Simulation summary

When Ta4AlC3(0001) [P63/mmc] on a WS2(0001) [P63/mmc] substrate is calculated with r2SCAN+rVV10 (remark: this method failed a lab check: work of separation), the ideal work of separation (W_sep) is 2.13 J/m2. We ran r2SCAN+rVV10 with HSE06 band edges on I4/mmm Na4OI2(001) on P42/ncm AuI(001) and found that its valence-band edge of the film above that of the substrate is -0.211 eV and its conduction-band edge of the film above that of the substrate is 1.41 eV. We ran HSE06+SOC on the Ge–Si1−xGex (x = 0.875) heterointerface, (001) orientation, at the in-plane lattice constant of Si0.03Ge0.97 and found that its conduction-band edge of the second layer above that of the first layer is 0.0178 eV, its valence-band edge of the first layer above that of the second layer is 0.0904 eV, its calculated bandgap of the first layer is 0.715 eV and its calculated bandgap of the second layer is 0.823 eV. When PtGe(001) [Pnma] on a ScAlN2(100) [Pmc21] [wurtzite (11-20)] substrate is calculated with r2SCAN+rVV10, the closest atomic contact across the interface is 1.86 Å and the potential step due to the interface dipole is 3.09 eV. We ran HSE06 with r2SCAN's spin-orbit shift on 1L-MgI2/1L-MoSeTe and found that its calculated bandgap of the bottom layer is 1.59 eV and its calculated bandgap of the top layer is 4.25 eV. When Fm-3m NiSi2(110) on I-42d MgSiAs2(100), fit 2 is calculated with r2SCAN+rVV10 with HSE06 band edges (remark: this method failed a lab check: a barrier's change between two metals on one substrate), the barrier height ΦBn is 0.868 eV and the barrier height ΦBp is 0.889 eV. We ran r2SCAN+rVV10 with HSE06 band edges on the Ca3GeO(110) [Imma]/BN(0001) [P63/mmc] heterointerface and found that its valence-band edge of the film above that of the substrate is 3.64 eV and its conduction-band edge of the film above that of the substrate is -1.27 eV. We ran r²SCAN on a Ru3La/amorphous HfO2 stack (remark: a learned potential made the glass; this method failed a lab check: effective work function on HfO₂) and found that its eWF is 3.50 eV. We ran r2SCAN+rVV10 on CoAl(110) [Pm-3m] on a RuAl(110) [Pm-3m] substrate and found that its ideal work of separation (W_sep) is 4.15 J/m2, its closest atomic contact across the interface is 2.34 Å and its ΔΦ (film relative to the substrate) is 0.172 eV. We ran r2SCAN+rVV10 with HSE06 band edges on P21/c La2Si2O7(100) on P63/mmc BaAgSb(0001) and found that its valence-band edge of the film above that of the substrate is -5.11 eV and its conduction-band edge of the film above that of the substrate is 1.49 eV. When the GaN–In0.25Al0.125Ga0.625N heterointerface, (10−10) orientation, at the in-plane lattice constant of GaN is calculated with HSE06+SOC (remark: this method failed a lab check: barrier for holes), the valence-band edge of the first layer above that of the second layer is -0.203 eV. When Ag(111) [Fm-3m] on an InAs(110) [F-43m] substrate, fit 3 is calculated with r2SCAN+rVV10, the closest atomic contact across the interface is 2.61 Å and the potential step due to the interface dipole is -0.0506 eV.